First-principles data

We ran r²SCAN on Au₄InTlK₂I₈ in P222, no. 16 (remark: doubtful: the cell and its end members may not have kept one structure) and found that its energy of mixing from KTlAu2I4 and KInAu2I4 in the I222 structure is 0.079 meV/atom.